{"compound": "Cu2BeSiTe4", "space_group": "I-42m", "system": "(001) surface, ending in half a plane of Cu over 2 Te", "method": "r2SCAN+rVV10", "outward relaxation of surface Cu atoms relative to the slab center [Å]": -1.07}
{"compound": "Zr₅Sb₃S", "space_group": "P6₃/mcm, hexagonal", "system": "(10-10)-oriented surface, Sb termination above Zr", "method": "r²SCAN", "outward relaxation of surface Sb atoms relative to the slab center [Å]": 0.14}
{"compound": "ordered Sn₀.₅Ge₀.₅Te", "space_group": "Pnma, orthorhombic", "system": "(001)-oriented surface, Sn termination above Te", "method": "r2SCAN+rVV10", "outward relaxation of surface Sn atoms relative to the slab center [Å]": -0.17}
{"compound": "Ba₃Ru₂O₉", "space_group": "R-3c, rhombohedral", "system": "(01-12)-oriented surface, O termination above BaO", "method": "r²SCAN", "outward relaxation of surface O atoms relative to the slab center [Å]": -0.06}